Formula; System; Method; Force pulling the W atom back toward the surface at 16.19 fs [eV/Å]; Force pulling the W atom back toward the surface at 31.59 fs [eV/Å]; Force pulling the W atom back toward the surface at 48.99 fs [eV/Å]; Force pulling the W atom back toward the surface at 69.98 fs [eV/Å]; Force pulling the W atom back toward the surface at 96.1 fs [eV/Å]; Force pulling the W atom back toward the surface at 129.1 fs [eV/Å]
(110)-oriented tungsten with 14.2 × 10¹⁴ hydrogen atoms/cm² added to its bare surface; recoil ejection of W from the surface, kick along the outward normal to the W atom, which has 10 W-W and 3 W-H bonds to the surface and lies 1.10 Å below the highest atom, 0.85 nm² cell at 0 K, one trajectory after a recoil of 11.39 eV; r2SCAN molecular dynamics; 3.72; 3.48; 3.61; 3.94; 2.90; 1.89